Computed values

orthorhombic SiSe₂, Be_Si, substituted fraction x = 1/12; PET-MAD-S 1.6+D3(BJ) (machine-learned potential); ΔE_sub: 1.66 eV
infinite-layer CuCaO₂, Na_Cu, substituted fraction x = 1/8; DFT (r2SCAN); ΔE_sub: -0.66 eV
Pt₂Ti₂SSe₇ (P3m1, No. 156), Sb_Se (site 6 of 7), substituted fraction x = 1/21; r2SCAN+D3(BJ); ΔE_sub: 1.86 eV
Pt2Ge (P31m), Au substituting for Pt (11-fold site), 1 in 18; DFT (PBEsol); ΔE_sub: 0.37 eV
Ba3La4O9 (R3), Y substituting for La (site 4 of 4), 1 in 8; vdW-DF3-opt2 (remark: doubtful: it includes the strain energy of another functional's geometry); ΔE_sub: -0.93 eV
Zr3S4Se2 (P-3m1), Te substituting for Se, 1 in 14; PET-OMAD-S+D3(BJ) (machine-learned potential); ΔE_sub: 0.73 eV
Sn₄CuAuNi₂ (P-3m1, No. 164), Zn_Sn (next to 3 Cu and 3 Ni), substituted fraction x = 1/16; DFT (PBEsol); ΔE_sub: 0.80 eV
Hf₅Te₄ (I4/m, No. 87), I_Te, substituted fraction x = 1/12; DFT (PBEsol); ΔE_sub: 0.77 eV
TaLa₂KO₆ (R3, No. 146), Ba_K, substituted fraction x = 1/4; PET-OMat-S (machine-learned potential); ΔE_sub: -1.56 eV
Sb₂SSe₂ (R3m, No. 160), Cl_S, substituted fraction x = 1/7; r2SCAN+D3(BJ)-ATM+SOC (remark: doubtful: it includes the strain energy of another functional's geometry); ΔE_sub: -0.37 eV
Ti₅Zr₂HfN₄ (Pmm2, No. 25), O_N (next to 1 Hf and 5 Ti), substituted fraction x = 1/12; hybrid DFT (HSE06); ΔE_sub: -1.40 eV
TaScMgO₅ (Amm2, No. 38), S_O (site 2 of 6), substituted fraction x = 1/30; hybrid DFT (HSE06); ΔE_sub: 4.67 eV
PtZrGe (P6₃mc, No. 186), Sn_Ge, substituted fraction x = 1/12; DFT (PBEsol); ΔE_sub: 0.45 eV
Y₆SiS₅ (C2/m, No. 12), In_Y (site 1 of 2), substituted fraction x = 1/18; DFT (r2SCAN); ΔE_sub: 3.37 eV
MgPb4Se5 (C2/m), Li substituting for Pb (site 1 of 2), 1 in 12; rev-vdW-DF2 (remark: doubtful: it includes the strain energy of another functional's geometry); ΔE_sub: -0.50 eV
K2Cu2GeS4 (P2/c), Cs substituting for K (site 2 of 2), 1 in 8; vdW-DF2 (remark: doubtful: it includes the strain energy of another functional's geometry); ΔE_sub: 0.06 eV